Calculated properties

Compound; Symmetry; Case; Functional; Remark; Result
Au3YCa2(010) surface; Cmmm, orthorhombic; thickness t = 7.6 Å; DFT-r2SCAN; -; density of states within about 0.2 eV of the Fermi level 0.641 states/eV per atom
Ti3ZrHf8N4; C2/m, monoclinic; -; DFT-r2SCAN; -; "density of states within about 0.4 eV of the Fermi level 0.544 states/eV per atom; energy of mixing from Hf2TiN and Hf2ZrN in the Immm structure 15.44 meV/atom"
Hf2Pt2S3Se5; -; Br substituting for S (site 1 of 3) in a sheet, 1 in 9; DFT-PBEsol; -; work function 5.08 eV
Sr2TiPd3As4; P-4m2; Ba substituting for Sr, 10% Ba; DFT-r2SCAN; -; density of states within about 0.4 eV of the Fermi level 0.435 states/eV per atom
YScAsTe; R3m; (11-20) surface, 8.0 Å film; DFT (LDA); doubtful: it includes the strain energy of another functional's geometry; surface energy 1.20 J/m2
SnGe8C; Cm, monoclinic; -; DFT-PBEsol; -; density of states within about 0.4 eV of the Fermi level 0.141 states/eV per atom
fergusonite NbYO4; -; substitutional sodium impurity at the niobium site (NaNb), site fraction 1/4; r2SCAN+rVV10; -; "net spin moment of the cell 4 μB; largest spin moment on one atom 0.701 μB"
LuScB2O6; R-3; neutral O vacancy, 40-atom cell, from the pure elements; SevenNet-0 (machine-learned potential); -; formation energy 6.75 eV
Al5Cu(101) surface; P4/mmm, tetragonal; thickness t = 8.2 Å; DFT (LDA); -; density of states within about 0.2 eV of the Fermi level 0.363 states/eV per atom
GaIn2Zr; I4/mmm, tetragonal; -; PET-OMAD-S (machine-learned potential); without LO-TO splitting; highest zone-center phonon frequency 186 cm-1
LaCuO3; R-3c; Mo substituting for Cu, 1 in 8; DFT-PBEsol; doubtful; substitution energy -5.80 eV
Rb3Tl3Cl2Br4; Cm; -; DFT-HSE06; -; "mean distance from Tl to its 6 nearest neighbours 3.365 Å; mean distance from Rb to its 6 nearest neighbours 3.404 Å"